DFT results

Task: estimate the r²SCAN result for Ca3In2(SeO3)6 in R-3c.
Answer: average Bader volume per Ca atom 12.2 Å³, average Bader volume per In atom 11.4 Å³, average Bader volume per Se atom 16.3 Å³ and average Bader volume per O atom 15.2 Å³